crystal & case & functional & remark & trap-limited defect diffusivity at 100 °C as log10(D in cm²/s), E$_{F}$ at the CBM, trapping in charge state 0 & trap-limited defect diffusivity at 200 °C as log10(D in cm²/s), E$_{F}$ at the CBM, trapping in charge state 0 & trap-limited defect diffusivity at 300 °C as log10(D in cm²/s), E$_{F}$ at the CBM, trapping in charge state 0 & trap-limited defect diffusivity at 400 °C as log10(D in cm²/s), E$_{F}$ at the CBM, trapping in charge state 0 \\
\hline
an O vacancy in amorphous InGaZnO4 of low density (4.75 g/cm³) & 168-atom sample no. 4 & HISS + transition-state theory with r²SCAN prefactors & a learned potential made the glass; not checked against measurements; corrected for the glass's own relaxation & -31.2 & -24.8 & -20.6 & -17.6 \\